First-principles data

Crystal	System	Theory	Remark	Result
gaseous Ga(NH2)	name: amidogallium	ωB97X-D3(BJ)	-	Hirshfeld partial charge on gallium 0.22 e; Hirshfeld fragment charge of the amide (NH2) ligand -0.23 e
gaseous GaMe(NCO)	name: (isocyanato)(methyl)gallium	ωB97X-D3(BJ)	-	Hirshfeld partial charge on gallium 0.44 e; Hirshfeld fragment charge of the CH3 ligand -0.10 e; Hirshfeld charge on the isocyanato ligand -0.34 e; spin population (Hirshfeld) of the gallium atom 0.70; Hirshfeld spin population ρs(CH₃) 0.20; Hirshfeld spin population on the isocyanato ligand 0.10
gaseous GaF2I	name: difluoroiodogallium	ωB97X-D3(BJ)	-	Hirshfeld partial charge on gallium 0.63 e; Hirshfeld charge on each F atom -0.29 e; Hirshfeld partial charge on iodine -0.05 e
gaseous GaOI⁺	doublet, cation of: iodooxogallium	ωB97X-D3(BJ)	-	Hirshfeld partial charge on gallium 0.84 e; Hirshfeld partial charge on oxygen -0.11 e; Hirshfeld partial charge on iodine 0.27 e; spin population (Hirshfeld) of the gallium atom 0.05; spin population (Hirshfeld) of the oxygen atom 0.95; spin population (Hirshfeld) of the iodine atom 0.00
gaseous Ga(OEt)2⁺	singlet, cation of: diethoxogallium	ωB97X-D3(BJ)	-	Hirshfeld partial charge on gallium 0.82 e; Hirshfeld charge on each ethoxo ligand 0.09 e
gaseous GaH2Cl	name: chlorodihydridogallium	ωB97X-D3(BJ)	-	Hirshfeld partial charge on gallium 0.46 e; Hirshfeld charge on each H atom -0.11 e; Hirshfeld partial charge on chlorine -0.24 e
gaseous GaMe2(iBu)⁻	doublet, anion of: isobutyldimethylgallium	ωB97X-D3(BJ)	the ion is at best metastable	Hirshfeld partial charge on gallium 0.04 e; net Hirshfeld charge of each methyl (CH3) ligand -0.33 e; Hirshfeld charge on the isobutyl ligand -0.36 e; spin population (Hirshfeld) of the gallium atom 0.73; Hirshfeld Nα − Nβ for each methyl ligand 0.08; Hirshfeld spin population on the isobutyl ligand 0.09
gaseous GaH(OH)2⁻	doublet, anion of: hydridodihydroxogallium	ωB97X-D3(BJ)	-	Hirshfeld partial charge on gallium 0.01 e; Hirshfeld partial charge on the terminal hydrogen bound to the central gallium -0.20 e; lowest net charge (Hirshfeld) on an individual hydroxido ligand -0.41 e; maximum Hirshfeld charge among the hydroxo ligands -0.39 e; spin population (Hirshfeld) of the gallium atom 0.74; Hirshfeld ρs of the terminal H at the central Ga 0.10